Relaxed structures from a DFT study of interstitial Zn in Al8SbAs7 (F-43m)

They can include metastable forms and reference structures, such as a clean host or a free molecule. Learned potentials proposed many of the starting structures, and made any amorphous part.

A periodic cell (Al32As28Sb4Zn, charge +2), relaxed in r2SCAN:
65
Lattice="0 11.485 0 -11.485 0 0 0 0 11.485" pbc="T T T"
Sb -0.029 0.02 0.019
As -8.624 2.863 0.007
As -2.877 2.867 0.042
As -11.481 5.755 0.009
As -8.651 8.637 0.028
As -2.869 8.62 -0.001
As -5.766 11.47 0.014
Al -4.315 1.319 1.472
Al -10.004 1.493 1.508
Al -7.303 4.257 1.507
Zn -4.387 4.306 1.456
Al -1.337 4.301 1.462
Al -10.061 7.171 1.451
Al -4.272 7.302 1.494
Al -7.189 10.047 1.452
Al -1.502 9.992 1.506
As -11.482 2.849 2.914
As -5.753 2.83 2.933
As -2.878 5.721 2.895
As -8.624 5.758 2.901
As -5.772 8.612 2.899
As -0.005 8.617 2.872
As -8.647 11.463 2.875
As -2.86 11.465 2.917
Al -7.352 1.433 4.331
Al -1.432 1.417 4.348
Al -10.004 4.254 4.269
Al -7.191 7.176 4.343
Al -1.477 7.304 4.305
Al -10.076 10.044 4.341
Al -4.273 9.987 4.269
Al -4.316 4.293 4.445
Sb -0.025 5.744 5.744
Sb -5.755 0.005 5.753
As -2.863 2.847 5.785
As -8.647 2.889 5.786
As -5.766 5.75 5.78
As -8.63 8.613 5.754
As -2.903 8.624 5.773
As -0.009 11.479 5.771
Al -10.075 1.423 7.205
Al -7.189 4.311 7.202
Al -10.027 7.246 7.238
Al -4.325 7.173 7.197
Al -7.266 10.004 7.244
Al -1.446 10.055 7.194
Al -4.276 1.492 7.26
Al -1.502 4.259 7.256
As -8.629 0.01 8.636
As -5.772 2.864 8.637
As -0.005 2.892 8.631
As -8.651 5.736 8.612
As -2.868 5.765 8.628
As -5.744 8.633 8.617
As -0.021 8.622 8.628
As -2.904 11.475 8.623
Al -1.478 1.459 9.943
Al -4.27 4.269 9.945
Al -7.361 7.343 9.906
Al -10.026 10.012 10.004
Al -7.192 1.421 10.073
Al -10.062 4.313 10.077
Al -1.43 7.183 10.066
Al -4.325 10.053 10.077
Sb -5.829 5.829 11.417

A periodic cell (Al32As28Sb4Zn), relaxed in r2SCAN:
65
Lattice="0 11.485 0 -11.485 0 0 0 0 11.485" pbc="T T T"
Al -4.345 1.372 1.37
Al -1.391 4.326 1.388
Al -10.034 7.168 1.421
Al -7.177 10.024 1.415
Al -9.951 1.466 1.473
Al -7.256 4.244 1.468
Al -4.25 7.249 1.472
Al -1.472 9.944 1.469
As -2.852 11.428 2.849
As -11.42 2.849 2.863
As -5.774 2.864 2.852
Zn -2.874 2.851 2.873
As -8.603 5.749 2.856
As -2.868 5.782 2.866
As -11.452 8.598 2.857
As -5.751 8.605 2.853
As -8.596 11.45 2.854
Al -7.245 1.472 4.241
Al -9.952 4.239 4.246
Al -1.474 7.249 4.248
Al -4.243 9.956 4.239
Al -1.372 1.372 4.342
Al -4.349 4.348 4.346
Al -7.178 7.176 4.297
Al -10.027 10.026 4.298
As -8.595 2.86 5.748
Sb -11.472 5.728 5.728
As -8.603 8.6 5.728
As -2.857 8.605 5.747
Sb -5.73 11.471 5.727
As -2.853 2.864 5.771
As -5.761 5.766 5.759
As -11.44 11.443 5.758
Al -10.025 1.416 7.174
Al -4.244 1.472 7.241
Al -7.177 4.298 7.174
Al -9.981 7.22 7.223
Al -4.299 7.176 7.175
Al -7.224 9.977 7.221
Al -1.418 10.024 7.174
Al -1.47 4.245 7.252
As -11.453 2.857 8.601
As -5.75 2.859 8.592
As -8.606 5.726 8.602
As -2.86 5.747 8.601
As -11.472 8.597 8.603
As -5.731 8.6 8.599
As -8.602 11.468 8.599
As -2.857 11.451 8.592
Al -1.476 1.466 9.95
Al -7.176 1.416 10.022
Al -4.25 4.24 9.951
Al -10.037 4.294 10.033
Al -7.226 7.22 9.977
Al -1.424 7.167 10.031
Al -9.983 9.978 9.981
Al -4.3 10.026 10.024
As -2.865 2.849 11.418
As -8.605 2.857 11.448
As -2.86 8.597 11.449
As -5.76 11.443 11.437
As -11.457 5.748 11.454
Sb -5.733 5.73 11.471
As -8.604 8.596 11.47
Sb -11.477 11.474 11.475

A periodic cell (Al32As28Sb4Zn, charge +1, atomic moments summing to 0.4 μB), relaxed in r2SCAN:
65
Lattice="0 11.485 0 -11.485 0 0 0 0 11.485" pbc="T T T"
As -5.737 0.003 0.003
As -2.859 2.864 0.021
As -11.481 5.744 0.003
As -8.62 8.624 0.023
Al -4.302 1.421 1.432
Al -7.331 4.155 1.398
Al -1.417 4.304 1.43
Al -10.063 7.179 1.432
Al -4.16 7.327 1.409
Al -7.178 10.067 1.43
Al -10.007 1.476 1.507
Al -1.474 10.008 1.504
Zn -5.747 5.706 2.775
As -8.611 0 2.874
As -2.868 0.002 2.873
As -11.484 2.872 2.873
As -5.743 2.877 2.869
As -8.606 5.739 2.867
As -2.871 5.743 2.869
As -11.481 8.614 2.874
As -5.739 8.615 2.866
Al -1.411 1.411 4.304
Al -7.256 1.5 4.265
Al -9.984 4.229 4.263
Al -1.498 7.255 4.261
Al -4.23 9.986 4.26
Al -10.067 10.067 4.306
Al -4.251 4.255 4.39
Al -7.218 7.222 4.377
Sb -5.737 0.003 5.731
Sb -11.482 5.746 5.731
As -11.48 11.483 5.747
As -2.823 2.83 5.77
As -8.613 2.873 5.773
As -5.735 5.743 5.762
As -2.871 8.614 5.768
As -8.644 8.651 5.764
Al -10.058 1.424 7.183
Al -4.251 1.483 7.246
Al -7.175 4.307 7.197
Al -1.477 4.252 7.248
Al -9.997 7.231 7.243
Al -4.304 7.178 7.2
Al -7.23 10.002 7.245
Al -1.425 10.056 7.178
As -8.614 -0.001 8.609
As -2.864 0 8.608
As -11.482 2.866 8.611
As -5.738 2.871 8.619
As -8.611 5.744 8.619
As -2.863 5.747 8.62
As -11.481 8.618 8.606
As -5.735 8.619 8.62
Al -7.163 1.404 10.028
Al -1.496 1.496 9.988
Al -4.213 4.219 9.987
Al -10.078 4.319 10.029
Al -1.401 7.164 10.031
Al -7.265 7.271 9.987
Al -9.985 9.986 9.986
Al -4.318 10.079 10.033
As -8.676 2.806 11.406
Sb -5.742 5.742 11.447
As -2.806 8.675 11.411
Sb -11.481 0 11.471

A periodic cell (Al32As28Sb4Zn, charge +2), relaxed in r2SCAN with forces of up to 0.10 eV/Å left:
65
Lattice="0 11.485 0 -11.485 0 0 0 0 11.485" pbc="T T T"
As -2.859 2.859 0.005
Sb -5.741 5.743 0.003
Sb -11.459 11.464 0.007
Al -10.021 7.183 1.317
Al -4.296 1.421 1.427
Al -7.179 4.173 1.447
Al -1.421 4.298 1.416
Al -1.544 10.023 1.447
Al -7.14 10.063 1.407
Al -9.981 1.494 1.487
Al -4.226 7.22 1.484
As -8.57 0.015 2.837
As -8.581 5.758 2.849
As -5.702 8.633 2.836
As -2.86 0.003 2.88
As -11.484 2.867 2.858
As -5.714 2.856 2.88
As -2.854 5.718 2.857
As -11.446 8.621 2.851
Al -7.22 1.493 4.25
Al -1.414 1.425 4.306
Al -9.99 4.186 4.261
Al -4.294 4.303 4.308
Al -7.047 7.183 4.289
Al -1.534 7.212 4.259
Al -4.227 9.985 4.25
Al -10.021 10.157 4.289
Zn -10.074 7.124 4.353
As -11.478 0.005 5.744
As -2.882 2.836 5.729
As -5.713 5.726 5.744
As -8.58 8.624 5.713
Sb -5.742 11.465 5.731
As -8.589 2.864 5.755
Sb -0.086 5.635 5.841
As -2.854 8.614 5.753
Al -10.041 1.424 7.166
Al -4.258 1.46 7.247
Al -7.149 4.299 7.173
Al -4.295 7.163 7.167
Al -1.419 10.054 7.172
Al -9.989 7.213 7.288
Al -7.179 10.024 7.301
Al -1.606 4.113 7.359
As -8.61 0.005 8.613
As -11.462 2.834 8.635
As -5.74 2.859 8.61
As -8.591 5.717 8.607
As -2.884 5.743 8.636
As -5.712 8.593 8.615
As 0 8.614 8.607
As -2.858 11.464 8.61
Al -1.495 1.459 10.01
Al -4.259 4.222 10.009
Al -10.042 4.304 10.046
Al -7.22 7.223 9.976
Al -1.413 7.162 10.047
Al -9.979 9.984 9.978
Al -7.16 1.423 10.05
Al -4.295 10.045 10.051
As -5.717 0.003 11.469
As -8.612 2.86 11.467
As -11.476 5.726 11.468
As -8.569 8.633 11.456
As -2.859 8.591 11.466

A periodic cell (Al32As28Sb4Zn), relaxed in r2SCAN:
65
Lattice="0 11.485 0 -11.485 0 0 0 0 11.485" pbc="T T T"
Al -4.311 1.424 1.42
Al -1.456 4.309 1.39
Al -10.059 7.172 1.392
Al -7.178 10.052 1.416
Al -9.991 1.475 1.462
Al -7.231 4.229 1.47
Al -4.26 7.234 1.486
Al -1.497 9.985 1.485
As -0.065 2.819 2.803
As -8.634 5.728 2.811
As -2.863 5.743 2.841
As -8.61 11.481 2.846
As -5.721 2.874 2.863
As -11.463 8.62 2.853
As -5.759 8.61 2.861
As -2.885 11.473 2.859
Al -7.223 1.476 4.222
Al -10.071 4.171 4.159
Al -1.506 7.261 4.21
Al -4.263 9.986 4.239
Al -1.458 1.402 4.301
Al -4.262 4.302 4.3
Al -7.155 7.159 4.318
Al -10.057 10.081 4.3
As -0.013 0.004 5.727
As -8.618 2.833 5.719
As -2.858 2.851 5.73
Zn -8.724 5.714 5.723
As -5.644 5.731 5.741
Sb -0.059 5.739 5.723
As -2.863 8.63 5.728
As -8.632 8.663 5.741
Sb -5.743 11.482 5.733
Al -10.054 1.408 7.163
Al -4.25 1.484 7.227
Al -1.501 4.221 7.249
Al -7.136 4.307 7.168
Al -4.261 7.171 7.17
Al -7.231 10.003 7.24
Al -1.452 10.076 7.162
Al -10.057 7.295 7.283
As -8.61 0.006 8.613
As -2.88 0 8.607
As -11.466 2.862 8.61
As -5.735 2.856 8.612
As -8.617 5.75 8.639
As -2.857 5.74 8.621
As -5.722 8.608 8.596
As -0.055 8.656 8.64
Al -7.172 1.419 10.05
Al -1.494 1.488 9.981
Al -4.253 4.244 9.985
Al -7.224 7.248 9.994
Al -9.995 10.004 9.99
Al -4.313 10.05 10.048
Al -10.052 4.307 10.062
Al -1.452 7.17 10.065
As -8.608 2.857 11.465
As -2.881 2.863 11.467
Sb -5.744 5.74 11.479
As -0.012 5.743 11.467
As -8.612 8.623 11.473
As -2.883 8.612 11.481
As -5.742 11.48 11.477
Sb -0.007 11.478 11.475

A periodic cell (Al32As28Sb4Zn, charge +1, atomic moments summing to 0.4 μB), relaxed in r2SCAN with forces of up to 0.12 eV/Å left:
65
Lattice="0 11.485 0 -11.485 0 0 0 0 11.485" pbc="T T T"
Al -10.045 7.192 1.338
Al -4.309 1.436 1.395
Al -7.199 4.13 1.417
Al -1.436 4.314 1.383
Al -1.607 10.029 1.425
Al -7.162 10.071 1.381
Al -10.002 1.489 1.455
Al -4.257 7.232 1.454
As -8.596 0.011 2.818
As -0.016 2.871 2.822
As -8.574 5.711 2.792
As -2.878 5.733 2.822
As -5.736 8.636 2.817
As -0.036 8.651 2.8
As -2.897 0.029 2.852
As -5.717 2.848 2.852
Al -7.231 1.487 4.222
Al -9.996 4.199 4.212
Zn -10.014 7.184 4.245
Al -1.55 7.236 4.216
Al -4.258 10 4.223
Al -1.434 1.437 4.274
Al -4.31 4.313 4.274
Al -7.116 7.191 4.262
Al -10.048 10.116 4.261
As -0.001 0.016 5.71
As -8.603 2.872 5.715
As -2.888 2.858 5.695
As -5.734 5.746 5.706
As -2.878 8.628 5.719
As -8.583 8.657 5.734
Sb -5.764 11.466 5.724
Sb -0.071 5.678 5.772
Al -10.053 1.439 7.141
Al -7.165 4.311 7.137
Al -4.312 7.179 7.14
Al -1.437 10.068 7.139
Al -4.266 1.482 7.203
Al -1.582 4.161 7.29
Al -9.997 7.236 7.251
Al -7.203 10.027 7.317
As -8.635 0.026 8.603
As -2.873 0 8.576
As -11.475 2.858 8.598
As -5.747 2.876 8.575
As -8.603 5.734 8.579
As -2.887 5.757 8.592
As -5.72 8.597 8.607
As -0.015 8.628 8.578
Al -7.176 1.437 10.01
Al -1.501 1.48 9.972
Al -4.265 4.247 9.969
Al -10.051 4.314 10.016
Al -7.234 7.225 9.967
Al -1.435 7.179 10.015
Al -10.007 9.998 9.964
Al -4.309 10.057 10.015
As -5.735 0.015 11.435
As -8.633 2.845 11.421
As -0.002 5.746 11.438
As -8.597 8.636 11.441
As -2.897 8.6 11.424
As -2.873 2.876 11.453
Sb -5.758 5.729 11.472
Sb -0.016 11.473 11.471

A periodic cell (Al32As28Sb4Zn), relaxed in r2SCAN:
65
Lattice="0 11.485 0 -11.485 0 0 0 0 11.485" pbc="T T T"
Sb 0.001 0.01 -0.001
As -11.389 5.748 0.01
As -2.889 8.681 0.01
Al -4.312 1.426 1.432
Al -1.39 4.32 1.44
Al -10.006 7.187 1.44
Al -7.195 10.092 1.43
Al -9.993 1.5 1.495
Al -7.247 4.238 1.519
Al -1.489 10.021 1.51
Al -4.312 7.314 1.551
As -8.622 0.016 2.876
As -2.868 0.023 2.883
As -11.476 2.872 2.883
As -5.725 2.878 2.879
As -8.6 5.76 2.891
As -2.873 5.765 2.906
As -11.465 8.627 2.866
As -5.797 8.674 2.908
Al -1.431 1.437 4.32
Al -7.239 1.505 4.251
Al -9.992 4.259 4.254
Al -4.311 4.324 4.33
Al -7.194 7.188 4.335
Al -1.481 7.265 4.263
Al -4.251 10.019 4.259
Al -10.055 10.068 4.317
Sb -5.75 0.008 5.742
As -0.002 0.011 5.746
As -8.624 2.88 5.739
As -2.867 2.875 5.734
As -5.754 5.759 5.736
Sb -0.002 5.752 5.743
As -8.627 8.628 5.749
As -2.868 8.64 5.744
Al -7.198 4.327 7.145
Al -4.316 7.188 7.147
Al -10.057 1.439 7.175
Al -4.251 1.492 7.215
Al -1.489 4.246 7.225
Al -10.005 7.248 7.237
Al -7.242 10.003 7.238
Al -1.435 10.069 7.173
As -8.627 0.006 8.613
As -2.869 0.014 8.599
As -5.808 2.836 8.557
As -11.465 2.89 8.617
As -2.893 5.743 8.564
As -8.608 5.76 8.595
As -5.723 8.638 8.606
As -0.016 8.623 8.616
Al -4.33 4.188 9.914
Al -1.482 1.493 9.977
Al -7.252 7.279 9.963
Al -10.004 10.001 9.99
Al -7.199 1.418 10.056
Al -10.006 4.318 10.055
Al -1.415 7.175 10.071
Al -4.315 10.097 10.053
As -5.755 0.019 11.482
As -8.601 2.867 11.483
As -2.876 2.851 11.474
Zn -2.984 5.73 11.477
Sb -5.805 5.758 11.479
As -8.609 8.645 11.482

A periodic cell (Al32As28Sb4Zn), relaxed in r2SCAN with forces of up to 0.10 eV/Å left:
65
Lattice="0 11.485 0 -11.485 0 0 0 0 11.485" pbc="T T T"
As -2.864 2.865 0.029
As -8.619 8.618 0.029
Al -4.308 1.401 1.436
Al -7.311 4.173 1.417
Al -1.405 4.309 1.437
Al -10.083 7.173 1.436
Al -4.192 7.293 1.435
Al -7.174 10.079 1.436
Al -10.001 1.481 1.493
Al -1.481 10.001 1.5
Zn -5.757 5.709 2.795
As -8.62 0.004 2.87
As -2.856 0.001 2.875
As -5.735 2.845 2.86
As -11.479 2.863 2.869
As -8.638 5.746 2.858
As -2.837 5.738 2.869
As -11.482 8.625 2.876
As -5.744 8.648 2.868
Al -1.41 1.417 4.31
Al -7.245 1.492 4.255
Al -9.991 4.238 4.253
Al -1.488 7.248 4.259
Al -4.234 9.996 4.258
Al -10.063 10.069 4.311
Al -4.289 4.291 4.362
Al -7.184 7.186 4.353
Sb -5.733 0.006 5.74
As -2.831 2.852 5.75
Sb -11.476 5.748 5.74
As -8.624 8.646 5.744
As -11.48 -0.001 5.752
As -8.601 2.883 5.762
As -5.727 5.753 5.813
As -2.878 8.605 5.766
Al -10.049 1.432 7.174
Al -4.236 1.49 7.237
Al -1.477 4.248 7.244
Al -7.167 4.316 7.212
Al -9.989 7.247 7.233
Al -4.307 7.175 7.231
Al -7.234 10.002 7.241
Al -1.431 10.051 7.176
As -2.862 -0.001 8.608
As -11.484 2.86 8.608
As -5.735 2.856 8.615
As -8.626 5.748 8.615
As -2.85 5.743 8.628
As -11.481 8.619 8.607
As -5.739 8.631 8.628
As -8.62 11.482 8.607
Al -7.167 1.402 10.024
Al -1.501 1.497 9.995
Al -4.219 4.216 9.98
Al -10.079 4.314 10.024
Al -1.407 7.169 10.036
Al -7.267 7.264 9.98
Al -9.984 9.981 9.993
Al -4.313 10.074 10.037
As -8.661 2.821 11.403
Sb -5.748 5.734 11.425
As -2.828 8.653 11.432
As -5.738 -0.001 11.474
As -11.484 5.744 11.473
Sb -11.483 11.483 11.473

A periodic cell (Al64As56Sb8Zn, charge +2), relaxed in r2SCAN:
129
Lattice="-11.485 0 11.485 0 11.485 11.485 -11.485 11.485 0" pbc="T T T"
As -2.873 2.872 0.006
Sb -5.742 5.74 0.003
As -8.613 8.61 0.005
As -2.876 0.013 2.867
As -5.738 2.872 2.87
As -0.013 2.875 2.868
As -8.61 5.747 2.871
As -2.873 5.737 2.87
As -5.749 8.607 2.872
As -8.629 11.476 2.851
Al -4.314 4.315 4.302
Al -7.176 7.176 4.309
Al -10.062 10.06 4.312
Al -12.922 12.923 4.307
As -2.876 2.876 5.73
As -5.744 5.745 5.737
As -8.62 8.62 5.728
As -11.491 11.491 5.739
As -8.61 2.865 5.753
As -14.378 8.627 5.752
As -2.868 8.607 5.755
As -8.629 14.375 5.752
Al -7.174 4.317 7.156
Al -4.318 7.174 7.161
Al -10.013 7.257 7.217
Al -7.256 10.013 7.218
Al -12.918 10.064 7.17
Al -10.064 12.919 7.171
Al -15.738 12.984 7.215
Al -12.985 15.737 7.218
As -11.474 2.863 8.62
As -5.763 2.861 8.604
As -14.357 5.747 8.62
As -8.641 5.729 8.588
As -2.864 5.76 8.608
As -17.225 8.61 8.616
As -11.503 8.62 8.61
As -5.736 8.637 8.591
As 0.001 8.612 8.613
As -14.38 11.479 8.603
As -8.621 11.502 8.61
As -2.867 11.472 8.62
As -11.483 14.375 8.606
As -5.748 14.356 8.621
As -8.613 17.221 8.616
Al -7.36 7.353 9.874
Al -12.94 12.935 9.924
Al -15.749 15.746 9.92
Al -10.015 10.016 9.975
Al -18.665 12.905 10.047
Al -12.906 18.665 10.047
Al -10.071 4.316 10.055
Al -12.921 7.176 10.054
Al -15.795 10.035 10.053
Al -4.318 10.068 10.055
Al -7.176 12.921 10.054
Al -10.039 15.793 10.053
Sb -5.831 5.829 11.391
As -8.621 2.86 11.465
As -11.492 5.743 11.485
As -14.358 8.608 11.481
As -8.642 8.64 11.495
As -2.863 8.618 11.467
As -17.24 11.465 11.475
Sb -11.497 11.495 11.506
As -5.744 11.49 11.483
As -14.346 14.344 11.504
As -8.61 14.357 11.481
As -11.469 17.237 11.477
Al -12.926 4.314 12.915
Al -10.068 7.173 12.911
Al -18.662 10.035 12.92
Al -7.172 10.069 12.911
Al -15.783 12.797 12.932
Al -4.315 12.926 12.914
Zn -15.837 15.812 12.91
Al -12.802 15.783 12.933
Al -10.038 18.661 12.92
Al -15.735 7.231 12.98
Al -12.974 9.964 12.98
Al -21.497 12.984 12.976
Al -9.966 12.974 12.979
Al -18.79 15.743 12.964
Al -7.232 15.734 12.98
Al -15.745 18.786 12.965
Al -12.986 21.494 12.977
As -11.48 20.109 14.338
As -8.618 5.759 14.363
As -11.473 8.606 14.362
As -5.759 8.618 14.363
As -14.33 11.458 14.385
As -8.609 11.472 14.361
As -17.215 14.332 14.379
As -11.46 14.329 14.384
As -14.336 17.212 14.377
Al -12.985 7.234 15.729
Al -15.736 9.964 15.739
Al -7.235 12.984 15.727
Al -21.494 15.737 15.728
Al -9.965 15.735 15.738
Al -15.736 21.495 15.726
Al -10.048 10.048 15.797
Al -18.8 12.928 15.785
Al -12.897 12.898 15.815
Al -18.663 18.664 15.806
Al -12.932 18.796 15.786
Al -15.779 15.78 15.916
Sb -11.486 5.752 17.227
Sb -17.21 11.493 17.22
As -11.474 11.47 17.24
Sb -5.755 11.483 17.224
As -17.237 17.235 17.246
Sb -11.493 17.207 17.222
As -20.098 20.096 17.227
As -14.328 14.326 17.256
Al -12.916 10.048 18.665
Al -10.05 12.914 18.663
Al -18.661 15.792 18.677
Al -21.472 18.718 18.724
Al -15.794 18.66 18.677
Al -18.719 21.472 18.724
Al -15.735 12.974 18.75
Al -12.975 15.734 18.751
As -8.614 11.483 20.098
Al -12.985 12.983 21.48
Al -15.734 15.734 21.483
Al -18.719 18.716 21.481
Al -21.472 21.471 21.477
Sb -11.487 11.482 22.958

A periodic cell (Al64As56Sb8Zn), relaxed in r2SCAN:
129
Lattice="-11.485 0 11.485 0 11.485 11.485 -11.485 11.485 0" pbc="T T T"
Sb -0.001 0.004 0.003
As -2.87 2.871 0.006
Sb -5.739 5.742 0.002
As -8.614 8.614 0.002
As -2.871 0.006 2.871
As -5.736 2.871 2.872
As -0.005 2.872 2.87
As -2.87 5.737 2.871
As -8.606 5.757 2.868
As -11.472 8.621 2.869
As -5.755 8.608 2.869
As -8.619 11.474 2.869
Al -4.312 4.313 4.312
Al -7.175 7.176 4.314
Al -10.05 10.052 4.313
Al -12.915 12.916 4.312
Sb -5.74 0.002 5.742
As -2.871 2.871 5.737
As -5.743 5.743 5.745
Sb -0.001 5.742 5.74
As -8.613 8.613 5.741
As -11.484 11.483 5.743
As -8.606 2.869 5.756
As -14.359 8.62 5.755
As -2.868 8.608 5.755
As -8.619 14.359 5.755
Al -7.176 4.313 7.177
Al -9.994 7.233 7.232
Al -4.313 7.176 7.175
Al -7.232 9.994 7.232
Al -12.914 10.051 7.176
Al -10.051 12.914 7.175
Al -15.732 12.98 7.237
Al -12.98 15.732 7.236
As -8.614 0.001 8.614
As -11.472 2.87 8.62
As -5.756 2.869 8.607
As -8.613 5.742 8.614
As -14.358 5.756 8.62
As -2.868 5.756 8.606
As -17.226 8.616 8.616
As -11.486 8.613 8.613
As -5.74 8.613 8.614
As -0.001 8.615 8.614
As -14.357 11.472 8.607
As -8.612 11.487 8.613
As -2.869 11.473 8.62
As -11.472 14.358 8.607
As -5.755 14.359 8.62
As -8.616 17.226 8.616
Al -10.049 4.314 10.05
Al -7.231 7.232 9.994
Al -15.792 10.045 10.044
Al -9.992 9.994 9.993
Al -18.671 12.921 10.041
Al -12.971 12.972 9.964
Al -15.74 15.741 9.96
Al -10.046 15.794 10.046
Al -12.919 18.67 10.043
Al -12.913 7.176 10.051
Al -4.312 10.051 10.051
Al -7.174 12.914 10.052
As -14.359 14.356 11.435
As -8.619 2.87 11.472
As -11.481 5.744 11.482
As -14.357 8.608 11.471
As -8.612 8.613 11.486
As -2.868 8.621 11.473
As -17.257 11.459 11.455
Sb -11.487 11.493 11.489
As -5.742 11.483 11.485
As -8.606 14.358 11.472
Sb -17.219 17.221 11.49
As -11.462 17.255 11.46
Al -12.914 4.314 12.914
Al -10.05 7.176 12.913
Al -18.669 10.044 12.919
Al -7.176 10.051 12.914
Al -15.834 12.874 12.874
Al -4.311 12.916 12.915
Al -12.88 15.828 12.881
Al -10.044 18.669 12.919
Al -15.731 7.238 12.98
Al -12.969 9.964 12.97
Al -21.474 12.981 12.98
Al -9.962 12.973 12.972
Al -18.749 15.743 12.971
Al -7.236 15.732 12.98
Al -15.74 18.75 12.972
Al -12.98 21.476 12.98
As -8.62 5.757 14.359
As -11.471 8.608 14.357
As -5.755 8.621 14.359
As -14.354 11.435 14.355
As -8.606 11.472 14.358
As -17.274 14.36 14.354
Zn -14.365 14.353 14.366
As -11.434 14.356 14.359
As -14.358 17.275 14.357
Al -12.979 7.238 15.732
Al -15.739 9.963 15.74
Al -18.746 12.973 15.74
Al -7.237 12.98 15.733
Al -21.475 15.733 15.731
Al -9.96 15.741 15.74
Al -12.972 18.749 15.74
Al -15.732 21.477 15.732
Al -10.044 10.045 15.792
Al -12.874 12.875 15.834
Al -15.84 15.842 15.841
Al -18.672 18.673 15.794
As -8.616 8.617 17.227
Sb -17.22 11.492 17.221
Sb -11.49 17.222 17.219
As -11.455 11.458 17.258
As -14.354 14.359 17.275
As -17.258 17.261 17.258
Al -12.919 10.044 18.669
Al -10.042 12.921 18.671
Al -15.739 12.974 18.747
Al -12.97 15.743 18.75
Al -18.67 15.795 18.67
Al -21.478 18.721 18.72
Al -15.793 18.672 18.672
Al -18.721 21.478 18.721
Al -12.979 12.981 21.475
Al -15.731 15.733 21.476
Al -18.72 18.721 21.479
Al -21.477 21.478 21.478

A periodic cell (Al64As56Sb8Zn, charge +1, atomic moments summing to 0.5 μB), relaxed in r2SCAN:
129
Lattice="-11.485 0 11.485 0 11.485 11.485 -11.485 11.485 0" pbc="T T T"
As -2.871 0.006 2.864
As -5.738 2.873 2.865
As -0.006 2.87 2.864
As -8.611 5.747 2.865
As -2.874 5.736 2.864
As -11.479 8.613 2.865
As -5.748 8.61 2.865
As -8.613 11.479 2.865
Al -4.311 4.31 4.303
Al -7.175 7.174 4.303
Al -10.054 10.053 4.307
Al -12.917 12.916 4.307
As -2.872 2.87 5.727
As -5.743 5.742 5.733
As -8.615 8.613 5.729
As -11.485 11.485 5.734
As -14.355 8.616 5.757
As -8.617 14.354 5.758
Al -7.174 4.312 7.159
Al -9.995 7.24 7.225
Al -4.313 7.172 7.159
Al -7.242 9.993 7.225
Al -12.91 10.061 7.176
Al -10.061 12.909 7.177
Al -15.729 12.976 7.225
Al -12.978 15.727 7.225
As -5.748 2.871 8.602
As -14.352 5.745 8.618
As -8.613 5.738 8.603
As -2.873 5.747 8.602
As -17.224 8.617 8.618
As -11.491 8.611 8.608
As -5.739 8.611 8.603
As -14.36 11.48 8.609
As -8.612 11.49 8.609
As -11.481 14.359 8.609
As -5.746 14.351 8.618
As -8.618 17.223 8.618
Al -10.077 4.322 10.022
Al -7.27 7.268 9.972
Al -9.999 9.999 9.978
Al -4.323 10.073 10.024
Al -18.648 12.892 10.022
Al -12.973 12.972 9.979
Al -15.702 15.7 9.97
Al -12.896 18.647 10.025
Al -12.914 7.176 10.052
Al -15.792 10.054 10.053
Al -7.177 12.915 10.052
Al -10.054 15.791 10.053
As -8.672 2.812 11.409
Sb -5.744 5.739 11.436
As -2.821 8.664 11.416
As -11.487 5.737 11.48
As -14.356 8.612 11.474
As -8.625 8.625 11.49
As -17.233 11.482 11.481
Sb -11.486 11.485 11.483
As -5.738 11.487 11.48
As -14.346 14.346 11.49
As -8.613 14.355 11.476
As -2.87 14.354 11.484
As -11.482 17.231 11.481
Sb -5.743 17.226 11.482
As -8.615 20.099 11.484
Al -12.923 4.31 12.912
Al -10.071 7.184 12.9
Al -18.659 10.046 12.913
Al -7.185 10.071 12.901
Al -15.785 12.899 12.9
Al -4.311 12.922 12.913
Al -18.814 15.644 12.886
Al -12.899 15.784 12.902
Al -10.047 18.658 12.914
Al -15.653 18.804 12.897
Al -15.734 7.235 12.972
Al -12.981 9.988 12.969
Al -21.495 12.958 12.983
Al -9.99 12.98 12.97
Al -7.237 15.732 12.973
Al -12.963 21.491 12.982
Zn -17.228 17.203 14.243
As -8.623 5.739 14.344
As -5.741 8.625 14.346
As -17.229 14.349 14.345
As -14.346 17.227 14.348
As -11.484 8.614 14.353
As -14.356 11.486 14.353
As -8.616 11.483 14.354
As -11.487 14.354 14.355
Al -12.986 7.235 15.724
Al -15.734 9.983 15.725
Al -18.742 12.974 15.743
Al -7.236 12.984 15.725
Al -21.482 15.713 15.741
Al -9.984 15.733 15.725
Al -12.972 18.741 15.744
Al -15.714 21.484 15.742
Al -10.065 10.063 15.781
Al -12.903 12.901 15.782
Al -15.748 15.752 15.867
Al -18.695 18.699 15.856
Sb -11.486 5.745 17.216
As -14.354 8.614 17.227
As -8.643 8.642 17.242
Sb -17.225 11.485 17.215
As -11.484 11.482 17.223
Sb -5.747 11.485 17.217
As -14.322 14.32 17.248
As -8.616 14.353 17.228
Sb -11.485 17.223 17.216
As -17.225 17.227 17.265
Al -12.917 10.051 18.651
Al -10.053 12.915 18.65
Al -15.744 12.969 18.727
Al -12.971 15.742 18.727
Al -18.67 15.784 18.683
Al -21.482 18.71 18.724
Al -15.784 18.67 18.684
Al -18.712 21.48 18.724
As -11.486 8.613 20.086
As -14.354 11.482 20.087
As -8.616 11.483 20.085
As -11.484 14.351 20.086
Al -12.983 12.982 21.467
Al -15.734 15.734 21.477
Al -18.72 18.719 21.477
Al -21.472 21.47 21.467
Sb -11.486 11.483 22.951
